Calculated properties

Formula; Space group; Theory; Result
CdSnF6; R-3; DD-r²SCANH with spin-orbit coupling; excess of the least direct gap over the band gap by DD-r2SCANH 0.00 eV
NbHSe2; P63/mmc; HSE; calculated band gap 1.94 eV